1. hydroxylated α-cristobalite SiO2(101) (4.9 OH/nm², single silanols), etch step (*NH)SiF(CH3)2 + HF(g) + NH3(g) → *NH2 + NH3(g) + SiF2(CH3)2(g) (HF breaking the last Si-N back bond, with NH3 as the proton's relay), 1.63 nm² cell: r2SCAN+rVV10 (remark: this method missed its lab check on barriers; a higher saddle may lie on the way) ETS (relative to separated reactants) -1.05 eV, backward barrier from the surface-bound products 0.32 eV
2. Ga-doped wurtzite CdS (P6₃mc) with Ga on 1.39% of the Cd sites (2.8×10²⁰ cm⁻³), periodic array of neutral dopants, at the undoped r2SCAN+rVV10 lattice, no spin-orbit coupling: r2SCAN meta-GGA (remark: not checked against measurements) Fermi energy EF above the conduction-band minimum (CBM) 0.673 eV
3. wurtzite ZnO in P63mc, S on O's site next to a vacancy of Zn, in its lowest form at each charge: DD-r2SCAN (remark: not checked against measurements) relaxation volume in charge state 0 3.7 Å3, strain derivative of the formation energy in charge state 0 under tensile biaxial strain in the (001) plane -88 meV/%, strain derivative of the defect formation energy for uniaxial stress along [100] (tensile strain positive), charge state 0, minimum over defect orientations -38 meV/%, dE_f/dε for uniaxial stress ∥ [100] (ε > 0 in tension, q = 0, max. over orientations) -17 meV/%
4. the reaction Al(C2H5)3Cl* + ZrCl3* → Al(C2H5)2Cl* + Zr(C2H5)Cl3* on Al-terminated D023-ZrAl3(110): harmonic transition-state theory on r2SCAN+rVV10//rev-vdW-DF2 (remark: the same calculation in rev-vdW-DF2 missed its lab check on barriers; the saddle is only one stage's, and another may be higher; DFT didn't follow the whole path) log10 k_fwd (s⁻¹ per site, unit coverages) at 200 °C 8.4, log10 k_fwd (s⁻¹ per site, unit coverages) at 300 °C 9.0, log10 k_fwd (s⁻¹ per site, unit coverages) at 400 °C 9.4, 300 °C reverse rate constant per site at unit coverages, log10(k/s⁻¹) -0.4
5. GaN(10-10), with one OH on each top Ga and one H on each top N, after replacing 6.1 OH per nm² by Br, 0.99 nm² cell: r2SCAN+rVV10 highest occupied state of the slab's upper half relative to the vacuum level -6.28 eV, lowest unoccupied eigenvalue of the upper half of the slab, aligned to the vacuum level -4.62 eV
6. m-O2Zr, La-on-Zr substitution complexed with an interstitial H atom, charge -1, spin 1/2, about C1 symmetry, nucleus: Zr with 7 O at 2.09 to 2.27 Å, 3.32 Å from the atom with the most spin: r2SCAN on HSE06 geometries (remark: not checked against measurements; this charge is never the stable one; the sign means little, as η is near 1) ⁹¹Zr quadrupole coupling constant CQ -18.7 MHz
7. amorphous mixed oxide of indium, gallium and zinc in the atomic proportions 1:3:2, Ga atom (bonded to 4 O; 1.90 Å from the defect) at an O vacancy (charge +2; the missing O was bonded to 2 Ga and 1 Zn; nearest metals Ga at 1.9 Å, Zn at 2.6 Å, Ga at 2.6 Å, Ga at 3.3 Å and Zn at 3.4 Å): r2SCAN meta-GGA (remark: not checked against measurements; a learned potential made the glass; without the cell's charged background, about 0.2 eV higher per unit of positive charge; with the core hole its sign may differ) initial-state Ga 1s binding energy relative to the average for gallium in the defect-free film 0.43 eV, initial-state contribution to the Ga 1s binding energy shift, referenced to the same atom with no defect present 0.02 eV
8. gaseous GeBrI2, name: bromodiiodogermyl radical: G0W0@ωB97X-D3(BJ)//ωB97X-D3(BJ) (remark: not checked against measurements) negative of the energy of occupied level 13 relative to vacuum, counted from the highest, degenerate levels grouped 12.8 eV, negative of the energy of occupied level 14 relative to vacuum, counted from the highest, degenerate levels grouped 16.4 eV, negative of the energy of occupied level 15 relative to vacuum, counted from the highest, degenerate levels grouped 16.9 eV, negative of the energy of occupied level 16 relative to vacuum, counted from the highest, degenerate levels grouped 21.4 eV, negative of the energy of occupied level 17 relative to vacuum, counted from the highest, degenerate levels grouped 22.0 eV, negative of the energy of occupied level 18 relative to vacuum, counted from the highest, degenerate levels grouped 24.4 eV
9. amorphous mixed oxide of indium, gallium and zinc in the atomic proportions 1:4:1, O atom (bonded to 1 In, 1 Ga and 1 Zn; 3.31 Å from the defect) at an O vacancy holding one H (charge +1; as H on metal; the missing O was bonded to 1 In, 1 Ga and 1 Zn; nearest metals Ga at 1.9 Å, In at 2.2 Å, Zn at 2.2 Å, Ga at 3.4 Å and Ga at 3.6 Å): r2SCAN meta-GGA (remark: not checked against measurements; a learned potential made the glass; without the cell's charged background, about 0.2 eV higher per unit of positive charge; with the core hole its sign may differ) initial-state O 1s binding energy relative to the average for oxygen in the defect-free film 0.11 eV, initial-state contribution to the O 1s binding energy shift, referenced to the same atom with no defect present 0.27 eV
10. C-type O3Y2, Zr-on-Y substitution complexed with an Y vacancy, charge -1, spin 1/2, on the Y site with 6 O at a mean 2.28 Å and the Y site with 6 O at a mean 2.28 Å, about C1 symmetry, nucleus: Y with 6 O at 2.11 to 2.40 Å, 2.4 Å from the atom with the most spin: PBEsol on HSE06 geometries (remark: this charge is never the stable one; the isotropic part lacks core polarization) isotropic HFCC of ⁸⁹Y 4.88 MHz, axial component b of the ⁸⁹Y hyperfine tensor (where A∥ = a + 2b) -1.00 MHz
11. diamond (111) face with all top-layer carbon atoms singly terminated by hydrogen, band of the bend of CH bonded to three C (mixed with the motion of the slab's own bonds; 8 modes per cell) at the reacting site after the step C-H* + Hf(NMe2)4 → C-Hf(NMe2)3* + HNMe2, 0.9 nm² cell: DFT (PBEsol) (remark: not checked against measurements; the product may have lower forms; rough, from few k-points) IIR per cell (in-plane, x + y) 7.7 km/mol
12. bare Rh(111), Cl atom (bonded to Mo) of intact adsorbed MoCl5, coverage 1.01 per nm²: r2SCAN ΔSCF on r2SCAN+rVV10 geometries (remark: not checked against measurements; includes a rearrangement of the slab) Cl 2p3/2 BE shift, initial-state part (adsorbate-free surface WF added, reference: Cl bonded to H in gas-phase HCl) -0.94 eV
13. La2Si2O7 glass, one Ne atom, at one cell's bottleneck, in a ring of 2 La, 3 Si and 5 O atoms, centred 0.88 Å from the nearest atom of the undisturbed glass, closest contact Ne to Si 2.48 Å, at the transition state: r2SCAN+rVV10 (remark: a learned potential made the glass; bonds of the glass change) harmonic wavenumber ν̃ of the highest-frequency guest mode in a rigid glass matrix 310 cm-1, 2nd highest harmonic frequency of the guest (host atoms fixed) 230 cm-1
14. 4H-CSi in P63mc, #186, C self-interstitial complexed with an interstitial H atom, net spin 1 μB at charge 0 and 0 μB at charge -1, in a metastable form at charge -1: r2SCAN meta-GGA (remark: such barriers missed their lab check, and real ones can be far lower) Eb,n (classical, CC diagram, q = 0 before capture) 0.00 eV, Marcus electron-capture barrier, q = 0 0.00 eV
15. A-La2O3, Al-on-La substitution complexed with a Zr-on-La substitution, charge +1, C1 but nearly Cs symmetry, local vibrational mode: the highest of 4 found about its light atoms: r2SCAN meta-GGA (remark: its lab check passed, but had no case like this) harmonic wavenumber ν̃ 711 cm-1, ω_harm (¹⁶O→¹⁸O, one O at 1.80 Å from defect Al) 706 cm-1
16. reaction Ti(NH3)Cp2* → Ti(NH2)Cp2* + H* on N/Ti-terminated TiN(100): rev-vdW-DF2 (remark: the barrier may be far too high, as the path may not begin at the reactant's lowest pose) length of the breaking N-H bond in the transition state 1.35 Å, rigid-slab imaginary frequency at the first-order saddle point, given as a positive number 1389 cm-1, net charge on the adsorbate at the saddle point (Bader partitioning) 0.11 e, ZPE correction to the forward barrier -0.12 eV
17. interstitial O near the interface of amorphous HfO2 on amorphous Al2O3, 4.4 Å into the amorphous HfO2 from interface 2, bonded to 1 Hf + 2 O at charge +2, bonded to 3 Hf at charge -2: HSE06 hybrid DFT (remark: one site in one model; not converged with the cell's size; this method missed its lab check) effective Hubbard correlation energy U of the defect at charge 0 1.19 eV, effective Hubbard correlation energy U of the defect at charge -1 -1.26 eV
18. Sc,F-codoped polar orthorhombic Hf0.5Zr0.5O2 (Pca2₁) with Sc on 3.12% of cation sites and F on 1.56% of anion sites, stress-free, one quasi-random Zr16Hf15ScO63F cell: r2SCAN+rVV10 effective coordination of O atoms 3.4, mean bond distance of O to its bonded neighbours 2.137 Å, effective coordination of F atoms 2.9, mean bond distance of F to its bonded neighbours 2.209 Å
19. N6Ta5 in P63/mcm, #193, Rh-on-N substitution: PBEsol on r2SCAN geometries (remark: not checked against measurements) Rh impurity formation energy, referenced to bulk Rh and N2 3.74 eV
20. amorphous mixed oxide of indium, gallium and zinc in the atomic proportions 4:1:1, O atom (bonded to 4 In; 2.96 Å from the defect) at interstitial H (charge +1; as a hydroxyl; nearest metals In at 2.5 Å, In at 2.6 Å, In at 2.6 Å, In at 2.7 Å and Ga at 2.8 Å): r2SCAN meta-GGA (remark: not checked against measurements; a learned potential made the glass; without the cell's charged background, about 0.2 eV higher per unit of positive charge; with the core hole its sign may differ) initial-state O 1s binding energy relative to the average for oxygen in the defect-free film 0.12 eV, initial-state contribution to the O 1s binding energy shift, referenced to the same atom with no defect present -0.05 eV
21. Ge in Fd-3m, #227, cleavage through a sheet of interstitial H in the (111) plane, 3.58 H per nm² or 1 per 2 primitive cells of the plane, neutral cell, cut between atomic planes 2.46 Å apart, with H in the crystal before cleaving: r2SCAN meta-GGA (remark: estimated from the stress that remains) out-of-plane expansion at the sheet 0.45 Å
22. Al3Ru2 in I4/mmm, #139, vacancy-assisted K migration, on Ru's site, paired with a vacancy of Ru: PBEsol on r2SCAN geometries (remark: not checked against measurements; may not be converged with the cell's size) solute–vacancy binding enthalpy at 0 K (positive when the pair is bound) 1.95 eV
23. hydroxylated monoclinic HfO2(001), with 7.6 bridging OH per nm², then modified (added HF: 0.9 per nm²), recoil ejection of HfF from the surface, kick along the outward normal to the group HfF as a whole, which has 6 Hf-O bonds to the surface and whose Hf lies 1.90 Å below the highest atom, 1.06 nm² cell at 0 K: r2SCAN molecular dynamics (remark: not checked against measurements; it probably comes clear as an ion, and the cost of making it neutral is counted; may be off, as the trajectory didn't conserve energy well) residual outward E_trans of escaped HfFO(OH)2 (est., E_recoil = 18.02 eV) 0.49 eV
24. dissociation of adsorbed N2H4 into adsorbed NH2NH and H on Ir(211) at an EtCp precoverage of 1.6 nm⁻², 1.82 nm² cell: harmonic transition-state theory on RPBE//rev-vdW-DF2 200 °C forward rate constant, log10(k/s⁻¹) 7.5, 300 °C forward rate constant, log10(k/s⁻¹) 8.5, 400 °C forward rate constant, log10(k/s⁻¹) 9.1, 300 °C reverse rate constant per site at unit coverages, log10(k/s⁻¹) 1.0